DFT results

Task: estimate the transition-state theory on r2SCAN+rVV10 result for bis(ethylcyclopentadienyl)ruthenium adsorbed on a full inhibitor layer of HCOOH (bound by HCOOH → CHO2* + ½ H2; 7.6 per nm²) on bare ruthenium(0001) (1.57 nm² cell) (remark: not checked against measurements; with estimated vibrations).
Answer: Arrhenius activation energy for molecular desorption (250 °C) 0.80 eV, log10 of the pre-exponential for desorption of the adsorbed molecule without reaction, in s⁻¹, at 250 °C 18.2, log10 of the molecular desorption rate constant in s⁻¹ at 150 °C 8.6, log10 of the molecular desorption rate constant in s⁻¹ at 250 °C 10.5 and log10 of the molecular desorption rate constant in s⁻¹ at 350 °C 11.7

Q: What does transition-state theory on ωB97M-V//r2SCAN+rVV10 give for the reaction BuNH2 → C4H10N* + H* (by N-H scission, opening one of the surface's Si-O bonds; BuNH2 = butylamine) on methylated amorphous SiO₂ with 2.8 Si-CH₃/nm² and 1.4 OH/nm² (model of SiOCH) (1.45 nm² cell, gas at 10 Pa) (remark: r2SCAN+rVV10 missed its lab check on sticking probabilities; a lower path may exist; one patch of a glass that a learned potential made; the product can fall back, so it assumes a further step that takes 1 s; the slab may have a lower form; with estimated vibrations)?
A: The log10 of net reaction events per site per second at 150 °C, disregarding competing reactions is -9.4, the log10 of net reaction events per site per second at 250 °C, disregarding competing reactions is -10.0, the log10 of net reaction events per site per second at 350 °C, disregarding competing reactions is -10.7 and the log10 of net reaction events per site per second at 450 °C, disregarding competing reactions is -11.2.

Q: What does transition-state theory on rev-vdW-DF2//r2SCAN+rVV10 give for the etch step (*N)2(*NH)SiCl + HCl(g) → (*N)2SiCl2···*NH2 (HCl adding across the Si-N back bond (to *NH)) on β-Si₃N₄(0001) surface with 6.0 Cl atoms and 6.0 NH groups per nm² (1.50 nm² cell) (remark: r2SCAN+rVV10 missed its lab check on barriers)?
A: The log10(r/s⁻¹) for barrier crossing per vacant site from the gas at 1 Torr and 25 °C is -29.5, the log10(r/s⁻¹) for barrier crossing per vacant site from the gas at 1 Torr and 250 °C is -16.0, the log10(r/s⁻¹) for barrier crossing per vacant site from the gas at 1 Torr and 600 °C is -8.8 and the decadic logarithm of the barrier-crossing rate constant in s⁻¹ from the adsorbed state at 25 °C is -22.9.

Q: What does transition-state theory on r2SCAN+rVV10 give for the reaction SiH3(NSi2H6) → SiH2(NSi2H6)* + H* at a full inhibitor layer of aniline (bound by aniline → C6H6N* + ½ H2; 2.0 per nm²) on bare tungsten(110) (1.48 nm² cell, gas at 10 Pa) (remark: not checked against measurements; from a constrained structure, not a true saddle; other bonds change too; with estimated vibrations)?
A: The log10 of the rate constant of the reverse reaction in s⁻¹ at 250 °C is 11.3.